Simulation summary

[DFT (r2SCAN)] Zr2Si in I4/mcm: lowest zone-centre optic mode frequency (negative when imaginary) = 151.7 cm-1
[hybrid DFT (HSE06)] ordered Pd2Ge0.5Si0.5 in P4mm: lowest zone-centre optic mode frequency (negative when imaginary) = 67.15 cm-1
[MACE-MPA-0 (machine-learned potential)] hexagonal-diamond Ge in P63/mmc, -2% uniaxial strain along [1-100]: lowest zone-centre optic mode frequency (negative when imaginary) = 74.04 cm-1
[DFT (PBEsol)] AlCuPtNb in F-43m: lowest zone-centre optic mode frequency (negative when imaginary) = 110.0 cm-1
[r²SCAN+D3(BJ)] CsMgAgTe2 in Cmme: lowest zone-centre optic mode frequency (negative when imaginary) = -25.99 cm-1, direction-averaged optical dielectric constant = 5.047, n∞ (orientational average) = 2.247
[GAM] L12 Pt3Co: lowest zone-centre optic mode frequency (negative when imaginary) = 124.4 cm-1
[hybrid DFT (HSE06)] Cu4ScMg in F-43m, -1% [111] uniaxial strain: lowest zone-centre optic mode frequency (negative when imaginary) = 106.6 cm-1
[HISS] thortveitite-type Co2As2O7: lowest zone-centre optic mode frequency (negative when imaginary) = -405.1 cm-1
[PBEsol+D3] Sr2LiNTe in P4/mmm: lowest zone-centre optic mode frequency (negative when imaginary) = 82.61 cm-1
[HSE12s] dhcp Pd, -0.8% [11-20] uniaxial strain: lowest zone-centre optic mode frequency (negative when imaginary) = 32.16 cm-1
[MACE-MPA-0 (machine-learned potential)] Co2HfGa in P4/mmm, +1.5% biaxial strain in the (001) plane: lowest zone-centre optic mode frequency (negative when imaginary) = 103.5 cm-1
[DFT (LDA)] scheelite-type ZrSiO4: lowest zone-centre optic mode frequency (negative when imaginary) = 202.8 cm-1
[MACE-MPA-0 (machine-learned potential)] Nb5Ga in P2/m: lowest zone-centre optic mode frequency (negative when imaginary) = 89.99 cm-1
[DFT (r2SCAN)] HgCdBeSe3 in P3m1: lowest zone-centre optic mode frequency (negative when imaginary) = 22.84 cm-1
[DFT (r2SCAN)] BeMgSe2 in Cm: lowest zone-centre optic mode frequency (negative when imaginary) = 63.60 cm-1
[DFT (LDA)] Sn2AsTe in R-3m: lowest zone-centre optic mode frequency (negative when imaginary) = 46.95 cm-1
[DFT (PBEsol)] Nb2NiO6 in C2/m: lowest zone-centre optic mode frequency (negative when imaginary) = -136.7 cm-1
[DFT (r2SCAN)] In2TeS in R3m: lowest zone-centre optic mode frequency (negative when imaginary) = 58.88 cm-1
[DFT (r2SCAN)] PbCuAsO4 in P-1, -0.75% biaxial strain parallel to (001): lowest zone-centre optic mode frequency (negative when imaginary) = 52.25 cm-1, direction-averaged optical dielectric constant = 4.316, n∞ (orientational average) = 2.078
[DFT (PBEsol)] TaSbO5 in P4/n: lowest zone-centre optic mode frequency (negative when imaginary) = 60.38 cm-1, direction-averaged optical dielectric constant = 4.928, n∞ (orientational average) = 2.220
[WC] RuSe2 in P42/mnm: lowest zone-centre optic mode frequency (negative when imaginary) = -65.51 cm-1
[MACE-MPA-0 (machine-learned potential)] Lu4CNO2 in I4/mmm: lowest zone-centre optic mode frequency (negative when imaginary) = 113.0 cm-1
[DFT (r2SCAN)] ordered In0.25Al0.75P0.5Sb0.25As0.25 in Amm2, at 1.5 GPa: lowest zone-centre optic mode frequency (negative when imaginary) = 34.81 cm-1
[DFT (r2SCAN)] Zr2CuAs4 in P-4m2, +1.5% biaxial strain in the (001) plane: lowest zone-centre optic mode frequency (negative when imaginary) = 84.74 cm-1